DFT results

| Crystal | Space group | Theory | ΔEf [eV per atom] | lab value |
|---|---|---|---|---|
| LuNiSi2 | Immm, #71 | r2SCAN | -0.76 | - |
| Hf3Pt3Sb4 | I-43d, #220 | r2SCAN+rVV10 | -0.80 | - |
| Cu2FeMnS4 | P1, #1 | r2SCAN | -0.60 | - |
| Ag3MnO4 | P-43n, #218 | r2SCAN+U | -0.70 | - |
| CMnY | P42/nnm, #134 | r2SCAN | -0.34 | - |
| CsF6KNi2 | P4/mmm, #123 | r2SCAN | -2.59 | - |
| LiO2Sb | C2/c, #15 | r2SCAN+rVV10 | -1.72 | - |
| GeSiH2 | P213 | r2SCAN | 0.09 | - |
| double perovskite Ca2FeO6Sb | - | r2SCAN+U | -2.47 | - |
| Cl7Cu4V | F-43m, #216 | r2SCAN+U | -0.86 | - |
| Ca2Na2O6 | I213, #199 | r2SCAN | -1.57 | - |
| Br2V | P312, #149 | r2SCAN+rVV10 | -1.22 | Br2V (CdI2 type, P-3m1): formation enthalpy -83 kcal/mol (298 K) |
| Mn2MoNiO6 | R3, #146 | r2SCAN+U | -1.84 | - |
| Br2FeN | C2, #5 | r2SCAN+U+rVV10 | -0.59 | - |
| K2PdC2 | P-3m1 | r2SCAN+rVV10 | -0.03 | - |
| MoO4Ta | P2/c, #13 | r2SCAN | -2.56 | - |